Co(CO)3(NO)/m-HfO2(-111) (clean surface), coverage 0.76 per nm², intact; rev-vdW-DF2//r2SCAN+rVV10 (remark: not checked against measurements); ΔE_ads (negative means binding) -1.01 eV
IrCl3 on Al/Ir(111) at an Al precoverage of 11.6 atoms/nm², 1.03 nm² cell; optB88-vdW//rev-vdW-DF2 (remark: the same calculation in rev-vdW-DF2 missed its lab check on clean surfaces; an adsorbed state may be short-lived; it may split as it lands; the search may have missed a lower arrangement of the layer); binding energy to the surface (negative if bound) -5.94 eV
RuF5 on F/Ru(0001) at an F precoverage of 11.8 atoms/nm², 1.02 nm² cell; RPBE//rev-vdW-DF2 (remark: the same calculation in rev-vdW-DF2 missed its lab check on clean surfaces; an adsorbed state may be short-lived); binding energy to the surface (negative if bound) 2.45 eV; ΔΔE_ads vs. clean surface (positive = weaker binding) 5.27 eV
CoCp2 adsorbed on bare InP(110), coverage 0.68 per nm², intact; r2SCAN+rVV10 (remark: this method missed its lab check); ΔE_ads (negative means binding) -1.07 eV
W(C6H6)2 adsorbed on Si-terminated tetragonal WSi2(112); RPBE//rev-vdW-DF2 (remark: the same calculation in rev-vdW-DF2 missed its lab check); binding energy to the surface (negative if bound) 0.08 eV
HN(CH3)2 adsorbed on Pt(111); optB88-vdW//rev-vdW-DF2 (remark: the same calculation in rev-vdW-DF2 missed its lab check); binding energy to the surface (negative if bound) -1.53 eV; energy of formation from CH4(g), NH3(g) and H2(g) 0.35 eV
C6H6-precovered Mo(110) (1.7 C6H6 per nm²) with adsorbed (CH3)3CNH2, 1.75 nm² cell; optB88-vdW//rev-vdW-DF2 (remark: the same calculation in rev-vdW-DF2 missed its lab check on clean surfaces); binding energy to the surface (negative if bound) -1.27 eV
atomic N on mono-H-terminated Ge(110), coverage 0.74 per nm²; ωB97M-V//r2SCAN+rVV10 (remark: not checked against measurements; at best metastable, as a reacted form is lower in r2SCAN+rVV10; a bond of the surface opens); ΔE_ads (negative means binding) -2.89 eV; ΔE_ads relative to ½ N2(g) 2.12 eV
N2H4 adsorbed on Rh(211) precovered with 1.7 acac per nm², 1.78 nm² cell, acac: acetylacetonate; r2SCAN+rVV10//rev-vdW-DF2 (remark: the same calculation in rev-vdW-DF2 missed its lab check on clean surfaces; the slab's lower magnetic state isn't used); binding energy to the surface (negative if bound) -2.06 eV
Cl adsorbed on the Al/Rh-terminated (110) surface of RhAl with 4.9 preadsorbed I atoms per nm², 1.01 nm² cell; r2SCAN+rVV10//rev-vdW-DF2 (remark: the same calculation in rev-vdW-DF2 missed its lab check on clean surfaces); binding energy to the surface (negative if bound) -2.98 eV; ΔΔE_ads vs. clean surface (positive = weaker binding) 0.71 eV
H2 adsorbed on the Si-terminated NiSi2(111) surface pre-covered by 7.8 H nm⁻², 1.15 nm² cell; r2SCAN+rVV10//rev-vdW-DF2 (remark: the same calculation in rev-vdW-DF2 missed its lab check on clean surfaces); binding energy to the surface (negative if bound) -0.03 eV; ΔΔE_ads vs. clean surface (positive = weaker binding) 0.01 eV
SiH4 on diazabutadiene-precovered (0.7 iPr-dad nm⁻²) Si-terminated CoSi2(111), 1.49 nm² cell, iPr-dad: 1,4-diisopropyl-1,4-diazabutadiene; r2SCAN+rVV10//rev-vdW-DF2 (remark: the same calculation in rev-vdW-DF2 missed its lab check on clean surfaces); binding energy to the surface (negative if bound) -0.26 eV
HI/Ni2Al3(10-11) (Al-terminated); rev-vdW-DF2 (remark: this method missed its lab check; some starts fell apart, so it may be short-lived); binding energy to the surface (negative if bound) -0.44 eV
acetylacetone (enol) adsorbed on GaN(0001), with three Cl for every four top Ga atoms, coverage 0.95 per nm², intact; HSE06-D3//r2SCAN+rVV10 (remark: not checked against measurements; the slab has an unscreened polarization field); ΔE_ads (negative means binding) -0.52 eV
Co(iPr-amd)2 adsorbed on Co/Si-terminated CoSi(100) precovered with 20.5 Co per nm², 1.56 nm² cell, iPr-amd: N,N'-diisopropylacetamidinate; rev-vdW-DF2 (remark: this method missed its lab check on clean surfaces); binding energy to the surface (negative if bound) -4.97 eV
SiCl2F2 adsorbed on the Si-terminated HfSi(210) surface (b < c < a); r2SCAN+rVV10//rev-vdW-DF2 (remark: the same calculation in rev-vdW-DF2 missed its lab check); binding energy to the surface (negative if bound) -0.61 eV; ΔEf [HF(g)/SiH4(g)/HCl(g)/H2(g) reference] -5.03 eV